Simulation summary

## monoclinic ordered Cs1.5Rb0.5LiP in Pm, #6, +3% strain along [100], no Poisson relaxation
GGA-PBEsol results
remark: doubtful
mean electronic dielectric constant ε∞: 6.447
directionally averaged long-wavelength refractive index: 2.539